{"compound": "K2UO4", "space_group": "Pbam", "method": "r2SCAN", "theoretical density [g/cm3]": 5.20, "energy relative to competing phases [meV/atom]": 12, "atomisation energy per atom [eV/atom]": 5.49}
{"compound": "LiBeSi2P", "space_group": "P3m1", "method": "r2SCAN", "net magnetization [μB/atom]": 0.00}
{"compound": "ZnN₂H₆I₂", "space_group": "No. 42", "method": "HSE06+D3", "calculated band gap Eg [eV]": 4.08}
{"compound": "CaOs₂Si₂ (calcium osmium silicide)", "space_group": "No. 139", "method": "anisotropic Eliashberg theory in PBEsol", "anisotropic Eliashberg Tc [K]": 0.0}